MnNiSTe (R3m) was studied in r²SCAN, where its electronic density of states near the Fermi level (within about 0.2 eV) equals 0.438 states/eV per atom, its avg. Fermi velocity v_F equals 4.218 10⁵ m/s, its near-E_F spin polarization equals 32.83 % and its maximum site-projected spin moment equals 4.099 Bohr magnetons. A neutral Al-on-Pt antisite defect (AlPt) (site 2 of 3) in Sr2Pt4CuAl3 (P-4m2) (30-atom cell, chemical potentials of the pure elements) was studied in HSE06 (remark: doubtful: it includes the strain energy of another functional's geometry), where its defect formation energy equals 1.9 eV. the (110) YbAu2 surface (I4/mmm) (5.2 Å thick film) was studied in PET-OMat-S (machine-learned potential), where its surface energy γ equals 0.8 J m-2. Within rev-vdW-DF2, the (001) Pb2PdCl6 surface (P2_1/c) (8.1 Å thick film) is found to have an electron affinity of 4.9 eV. Within PBEsol, a thin (0001)-oriented layer of Zr2CuZn6 (around 11 Å in thickness, indices relative to the ordered structure's axes, outermost Zn exchanged for Ag) is found to have a work function φ of 4.5 eV. A Cd-on-Al substitution (CdAl) in CuAlSTe (I2_12_12_1) (substituted fraction x = 1/8) was studied in LDA (remark: doubtful: it includes the strain energy of another functional's geometry), where its ΔE_sub equals 1.1 eV. Within PBEsol+DMFT, the (10-11) CoCu surface (R-3m) (4.3 Å thick film) is found to have a largest screened d-shell local moment in the paramagnetic phase of 1.021 Bohr magnetons, an instantaneous d-shell moment (maximum over sites) of 1.678 Bohr magnetons and a quasiparticle mass enhancement of 2.775. Ca4BiTe2Br (I4/mmm) was studied in PET-OMAD-S (machine-learned potential), where its heat of formation equals -1.5 eV per atom. V4Fe3CoPt2Ni6 (C2) was studied in MACE-MPA-0 (machine-learned potential), where its V/N equals 12 A^3/atom. Within PBEsol, ordered Sr0.5Ca0.5RhGe (P4mm) is found to have an electronic density of states near the Fermi level (within about 0.4 eV) of 0.572 states/eV per atom. CaHgO2 (R-3m) was studied in PBEsol, where its theoretical smallest valence-to-conduction band gap at the same k-point equals 2.866 eV. Within r²SCAN, the (010) surface of Ga5P4Sb (Cm) (3.9 Å film) is found to have an electron affinity of 3.6 eV. Within HSE03, a S-on-N substitution (SN) (4-fold site) in beta-uranium sesquinitride (substituted fraction x = 1/18) is found to have a M_tot per cell of 19 Bohr magnetons and a maximum site-projected spin moment of 1.481 Bohr magnetons. Within r²SCAN, ordered In0.2Al0.8Sb (I-4) is found to have a theoretical smallest valence-to-conduction band gap at the same k-point of 1.704 eV. A Ge-on-P substitution (GeP) (site 3 of 3) in In5GaP3As3 (Pmm2) (substituted fraction x = 1/6) was studied in r²SCAN (remark: doubtful), where its ΔE_sub equals 1.5 eV. Within LDA, the (110) surface of CaSc4Ni5 (P4/mmm) (6.7 Å film) is found to have a work function φ of 3.5 eV. A Li-on-Pd substitution (LiPd) in Pd6Cu2B (Fm-3m) (substituted fraction x = 1/24) was studied in PBEsol (remark: doubtful), where its electronic density of states near the Fermi level (within about 0.4 eV) equals 0.556 states/eV per atom. SnSi6C (Cm) was studied in PET-OMat-S (machine-learned potential), where its Hill shear modulus equals 52.72 GPa, its VRH Young's modulus equals 132.4 GPa, its ν_VRH equals 0.256, its polycrystalline longitudinal elastic wave velocity v_l equals 6.970 km s⁻¹, its speed of sound (shear waves, polycrystal) equals 3.991 km s⁻¹ and its θ_D from the mean sound velocity equals 496.8 K. A vanadium-on-Pt substitution in fluorite-type platinum dialuminide (Fm-3m) (substituted fraction x = 1/8) was studied in LDA (remark: doubtful: it includes the strain energy of another functional's geometry), where its ΔE_sub equals 5.0 eV. Within r²SCAN, a neutral Ag-on-Bi antisite defect (AgBi) (site 1 of 2) in LiAgBi2Se4 (P2/m) (32-atom cell, chemical potentials of the pure elements) is found to have a defect formation energy of 1.4 eV. Ge3Bi10Se2Te21 (Cm) (intermediate pair) was studied in HSE06 (remark: doubtful: it includes the strain energy of another functional's geometry), where its defect pairing energy (negative when pairing is favourable) equals -0.378 eV. Within PBEsol, Hf3Ta2NbC6 (P-1) is found to have an electronic density of states near the Fermi level (within about 0.4 eV) of 0.275 states/eV per atom. Within SCAN+rVV10, a thin (100)-oriented layer of Fr2SnI4 (film thickness ~12 Å, plane indexed on the ordered lattice) is found to have an electron affinity of 3.3 eV. Within HISS, a Mn-on-Ni substitution (MnNi) (site 3 of 4) in Ca3Ni8In (R3m) (4.17% Mn-doped) is found to have an electronic density of states near the Fermi level (within about 0.4 eV) of 0.265 states/eV per atom, a near-E_F spin polarization of 9.97 %, a M_tot per cell of 18.24 Bohr magnetons and a maximum site-projected spin moment of 4.129 Bohr magnetons.